Within PBEsol, Al4 Ga2 Sr1 (Cmmm, orthorhombic) (remark: without LO-TO splitting) is found to have a highest Γ-point phonon frequency of 295 cm^-1. Al1 C1 Hf2 (R3m, rhombohedral) was studied in r2SCAN+SOC, where its average DOS within approximately ±0.2 eV of the Fermi level equals 0.274 states/eV per atom and its average vF equals 5.713 10⁵ m/s. C4 Nb1 Si2 W1 (P3m1, trigonal) was studied in HSE06, where its V/N equals 11.7 Å³ per atom. In the lab, N1 Ti1 (Fm-3m) shows a plasma energy of 7 eV. N1 Ti1 (P-62m, hexagonal) was studied in PBEsol, where its average DOS within approximately ±0.2 eV of the Fermi level equals 0.857 states/eV per atom, its unscreened plasma energy averaged over polarisation directions equals 3.838 eV, its ab-plane unscreened plasma frequency equals 2.986 eV, its ħω_p,c equals 5.134 eV, its direction-averaged ρλ equals 8.937 10⁻¹⁶ Ω m² and its in-plane ρλ product equals 14.61 10⁻¹⁶ Ω m². Au3TaSeTe3 (R3m) was studied in HSE06, where its V/N equals 30.7 Å³ per atom. Ni1 Pd1 Sb1 (F-43m, cubic) was studied in r2SCAN, where its ρ(300 K) equals 10.0 μΩ·cm. Within r2SCAN, As2 Na4 Zn1 (R-3m, rhombohedral) is found to have an a-axis length of 5.076 angstrom, a c-axis lattice parameter of 25.13 angstrom, a ρ_calc of 2.728 g/cm^3 and an average nearest-neighbor distance of 2.681 angstrom. Within SG4, As2 Ga1 In1 O8 (P-1, triclinic) (fixed InGaSb2O8 cell) is found to have a calculated band gap of 0.00 eV.